We ran r2SCAN-D4//ωB97X-D3(BJ) on the gas-phase reaction MoO2Br2 + Si(OSiH3)3 → MoOBr2 + Si(O)(OSiH3)3 (second reactant: a molecular model of an E′ centre, which is a threefold Si with an unpaired electron; surface modeled: silica) (remark: not checked against measurements; the pair has a much lower bound form, so the molecule may stay on the site instead) and found that its enthalpy change from reactants to products at 298 K is 129.3 kJ mol⁻¹.

We ran PBE0-D3(BJ) on the gas-phase reaction Al(N(CH3)2)2(acac) → Al(N(CH3)2)(acac) + N(CH3)2 (acac: acetylacetonate) (remark: not checked against measurements) and found that its molar enthalpy of reaction at 298 K is 347.2 kJ mol⁻¹ and its ΔS at 298 K and 1 bar is 185 J/(mol K).

We ran PW6B95-D3(BJ)//ωB97X-D3(BJ) on the gas-phase silylation WOCl4 + SiH2Cl2 → WO(SiHCl2)Cl3 + HCl (remark: not checked against measurements) and found that its enthalpy change from reactants to products at 298 K is 60.9 kJ mol⁻¹.

We ran r2SCAN-D4//ωB97X-D3(BJ) on the gas-phase protolysis HfF4 + HCOOH → Hf(HCOO)F3 + HF (remark: the same calculation in ωB97M-V missed its lab check on transition metals' reaction enthalpies) and found that its enthalpy change from reactants to products at 298 K is 13.5 kJ mol⁻¹.

We ran optB88-vdW//PBE0-D3(BJ) on the gas-phase reaction CH3CH(OH)CH2NCH2 → CH3CH(CH2)OH + CH2N (remark: not checked against measurements) and found that its molar enthalpy of reaction at 298 K is 305.0 kJ mol⁻¹.

We ran PBE0-D3(BJ)//ωB97X-D3(BJ) on the gas-phase ligand-exchange reaction Ni(CH2CHCH2)2 + SiH2Cl2 → Ni(CH2CHCH2)Cl + SiH2ClCH2CHCH2 (remark: not checked against measurements) and found that its enthalpy change from reactants to products at 298 K is 63.1 kJ mol⁻¹.

We ran PBE0-D3(BJ) on the gas-phase reaction GeMe4 + H2S → GeMe3(SH) + CH4 (remark: not checked against measurements) and found that its reaction enthalpy change, ΔH_rxn (298 K) is -72.6 kJ mol⁻¹ and its reaction entropy change at 298 K, 1 bar is 9 J/(mol K).

When the gas-phase reaction ZnCl(NEt2) → ZnCl(NHEt) + C2H4 is calculated with ωB97M-V//PBE0-D3(BJ) (remark: not checked against measurements), the reaction enthalpy change, ΔH_rxn (298 K) is 82.7 kJ mol⁻¹, the ΔGr at 298 K and 1 bar is 31 kJ mol⁻¹, the ΔGr at 500 K and 1 bar is -5 kJ mol⁻¹ and the ΔGr at 700 K and 1 bar is -41 kJ mol⁻¹.